First-principles data

Crystal, Space group, Case, Functional, Remark, Result
Ti₆Co₅Ir, Immm, +1% uniaxial strain parallel to [010], DFT (r2SCAN), -, average volume per atom 13.7 Å^3/atom
Pd4Si, P4/nmm, +1.2% shear strain between [100] and [001], DFT-PBEsol, -, mean density of states in a window of roughly ±0.2 eV centred on EF 0.393 states/eV per atom; strain energy per atom 0.386 meV/atom; shear stress 0.692 GPa
Co₅In₂Ni, R3m, -1% equibiaxial strain in (101̄0), DFT (r2SCAN), -, magnetization M 1.22 μ_B/atom
MnNiTe₂O₈, P3̄m1, in the unit cell of MnNiSe₂O₈, HSE12s, -, maximum local spin moment 4.534 Bohr magnetons
MnFe₆, C2/m, -, N12, not the ground state, mean density of states in a window of roughly ±0.2 eV centred on EF 1.662 states/eV per atom; spin polarization near the Fermi level -6.32 %; maximum local spin moment 0.716 Bohr magnetons
BeCu₂GeS₄, Aem2, -, DFT-PBEsol, doubtful, hole eff. mass (directional harmonic avg.) 0.879 m_e
SnAu₂H₈, P1̄, "uniaxial [100] strain of +1.6%, laterally clamped", rev-vdW-DF2, -, theoretical band-gap energy 0.00 eV
PbGe3SSe3, Cm, -, MACE-MPA-0 (machine-learned potential), -, average volume per atom 24.8 Å^3/atom
Ir₃PtAl₄, P2/m, -, DFT (LDA), -, mean density of states in a window of roughly ±0.2 eV centred on EF 0.349 states/eV per atom
Tl₂Sc₂As₂O, I4/mmm, in the unit cell of K₂Sc₂As₂O, SCAN+rVV10, -, theoretical band-gap energy 0.00 eV
ordered Ta₀.₂₅Nb₀.₇₅Ni₂, P3m1, +0.5% equibiaxial strain in (101̄0), DFT-PBEsol, -, mean density of states in a window of roughly ±0.4 eV centred on EF 1.317 states/eV per atom; strain energy per atom 0.703 meV/atom; half-trace of the in-plane stress tensor (compression negative) 1.968 GPa
L12 TaCo3, Pm-3m, -, DFT-PBEsol, -, formation enthalpy -0.27 eV/atom
KFeSe₂, C2/c, -1.5% equibiaxial strain in (001), hybrid DFT (HSE06), -, magnetization M 0.00 μ_B/atom
Ni₂AgCu₂In, P6̄m2, -, SevenNet-l3i5 (machine-learned potential), -, formation enthalpy 0.12 eV/atom
BaAg₂AlSe₄, I4̄2m, -, vdW-DF-cx, -, mean density of states in a window of roughly ±0.2 eV centred on EF 0.393 states/eV per atom
Hf₅MoC₆, C2/m, -, DFT-PBEsol, -, mean density of states in a window of roughly ±0.4 eV centred on EF 0.285 states/eV per atom